Computed values

r2SCAN gives tetragonal LiNa2SbSe4 (space group I-4, No. 82) a hole effective mass (harmonic mean over directions) of 1.305 m₀ and a 50th-percentile optical transition energy of 5.243 eV.
r2SCAN gives orthorhombic MnTe2 (space group Pnnm, No. 58) a total magnetic moment per atom of 0.00 μB per atom.
r2SCAN gives orthorhombic AlCoV2 (space group Immm, No. 71) a ρ of 6.324 g cm⁻³, an average nearest-neighbor distance of 2.463 Å, a length of lattice vector a of 2.898 Å, a b of 3.977 Å, a c lattice constant of 8.558 Å and an average Al-site bond length (14 nearest neighbors) of 2.692 Å.
PBEsol predicts that LaCuV2O7Cl (space group P4/mmm) (on the lattice of LaCuTa2O7Cl) has a total magnetic moment per atom of 0.08 μB per atom.
MVS gives monoclinic Bi4SiS4 (space group Cc, No. 9) a DOS within ~0.4 eV of EF of 0.304 states/eV per atom.
PBEsol predicts that orthorhombic Ga2Co3Ge (space group Cmmm, No. 65) (FM) has a formation energy of -0.28 eV atom⁻¹.
r2SCAN gives Pb7Si2C3 (space group Cm) a formation energy of 0.94 eV atom⁻¹.
PBEsol predicts that trigonal Pb2BO3Br (space group P321, No. 150) (remark: without LO-TO splitting) has a highest Γ-point phonon frequency of 1200 cm-1.
r2SCAN predicts that rhombohedral Al6C3N2 (space group R-3m, No. 166) (uniaxial strain ε = +0.5% along [1-100]) has a strain energy of 0.177 meV/atom and an applied uniaxial stress (σ > 0 for tension) of 1.278 GPa.
r2SCAN gives rhombohedral VMgBr6 (space group R-3, No. 148) (+1.5% (0001) biaxial strain) a total magnetic moment per atom of 0.12 μB per atom.
HSE06 predicts that Ru4IrRhSi2 (space group P-4m2) (on the lattice of Fe4IrRhSi2) has a total magnetic moment per atom of 0.98 μB per atom.
RPA@r2SCAN predicts that tetragonal HgO (remark: doubtful: it includes the strain energy of another functional's geometry) has a formation energy of -0.27 eV atom⁻¹. In the lab, HgO (montroydite (red, orthorhombic), Pnma) shows a formation enthalpy of -90.83 kJ/mol (298.15 K).